Q: What does PBEsol give for ScYN2 in I41/amd?
A: The formation energy is -1.93 eV/atom.

Q: What does PBEsol give for ZnFeTe2 in Pmmm?
A: The formation energy is 0.09 eV/atom.

Q: What does RPBE give for Pd3NiSi8 in Cmmm (remark: doubtful: it includes the strain energy of another functional's geometry)?
A: The formation energy is -0.15 eV/atom.

Q: What does BLYP give for ZrNbTi2Si4 in Pmm2 (remark: doubtful: it includes the strain energy of another functional's geometry)?
A: The formation energy is -0.25 eV/atom.

Q: What does PBE give for CaTbFe in Pnma?
A: The formation energy is 0.09 eV/atom.

Task: estimate the SCAN result for alpha-PbO2-type SnO2 in Pbcn (remark: doubtful: it includes the strain energy of another functional's geometry).
Answer: formation energy -1.85 eV/atom
In experiments on SnO2 (cassiterite, P42/mnm), the formation enthalpy is -581 kJ/mol (298 K).

Q: What does PBE give for TaTiN2 in P-6?
A: The formation energy is -1.31 eV/atom.

Task: estimate the SevenNet-0+D3(BJ) (machine-learned potential) result for Li2PbGeSe4 in I-4.
Answer: formation energy -0.68 eV/atom